First-principles data

[ωB97X-D3(BJ)] gaseous HfS⁺, doublet, cation of: hafnium monosulfide: Hf-S internuclear distance = 2.113 Å
[ωB97X-D3(BJ)] gaseous HfS2⁺, doublet, cation of: hafnium disulfide: Hf–S distance (center to ligand) = 2.196 Å, ∠S–Hf–S = 89 degrees